Computed values

compound  space group  case  theory  remark  result
In5Sn3  P4/mmm  Pb substituting for Sn (site 1 of 2), 8.33% Pb  r²SCAN  doubtful  electronic DOS in a window of about ±0.4 eV centered on the Fermi energy 0.444 states/eV per atom
Mo3S6Se2Ta  P-6m2  -  GFN1-xTB (tight binding)  doubtful: it relaxed to a cell whose proportions differ from the given one's by over 8%  electronic DOS in a window of about ±0.4 eV centered on the Fermi energy 0.255 states/eV per atom
AgAu2Mg2  P4/mbm  In-for-Ag substitution, 1 in 8  LDA  -  electronic DOS in a window of about ±0.4 eV centered on the Fermi energy 0.293 states/eV per atom
Ga2InMg9  P4/mmm  Ge-for-Ga substitution, 25% Ge  HSE03  -  electronic DOS in a window of about ±0.4 eV centered on the Fermi energy 0.353 states/eV per atom
HgPbSe6Sn4  C2/m  -  r²SCAN  -  electronic DOS in a window of about ±0.4 eV centered on the Fermi energy 0.228 states/eV per atom; mixing enthalpy with respect to C2/m Sn5HgSe6 and C2/m Pb5HgSe6 3.943 meV atom⁻¹
H3Tm  P63/mmc  Eu-for-Tm substitution, 1 in 6  HISS  doubtful: the run may have ended in a false, metastable or unconverged electronic or spin state  electronic DOS in a window of about ±0.4 eV centered on the Fermi energy 0.261 states/eV per atom; electron spin polarization in an energy window around EF -85.75 %; total magnetization of the cell 15.28 Bohr magnetons; maximum local spin moment 5.812 Bohr magnetons
InZr2  P63/mmc  neutral In monovacancy, 36-atom cell  HSE  -  electronic DOS in a window of about ±0.4 eV centered on the Fermi energy 0.785 states/eV per atom
Al11Cu2GaTi2  C2/m  middle pair  r²SCAN  -  electronic DOS in a window of about ±0.4 eV centered on the Fermi energy 0.324 states/eV per atom